Compound  Case  Theory  Remark  (0/-1) charge transition level above the a-InGaZn4O7 VBM [eV]
defect complex of C_O and H near the interface of amorphous HfO2 on amorphous InGaZn4O7  0.2 Å from interface 1 on the amorphous HfO2 side  DFT (r2SCAN)  one site in one model; one charge is only metastable; the glass itself may hold the carrier; its depth differs with its charge; the same calculation in HSE06 missed its lab check  1.33